{"compound": "NdYAl2O6", "space_group": "P21/m", "method": "HSE06", "remark": "4f levels left out", "calculated minimum direct band gap [eV]": 6.43}
{"compound": "Ca6MnO8", "space_group": "Fm-3m", "method": "HSE06", "calculated minimum direct band gap [eV]": 3.92, "mass density [g/cm3]": 3.41, "energy relative to competing phases [meV atom⁻¹]": 10}
{"compound": "La2OCl4", "space_group": "P21/m", "method": "HSE06", "calculated minimum direct band gap [eV]": 5.09}
{"compound": "ordered Hf0.75Zr0.25S2", "space_group": "R-3m", "method": "HSE06", "calculated minimum direct band gap [eV]": 1.28, "calculated Eg (with SOC) [eV]": 1.20}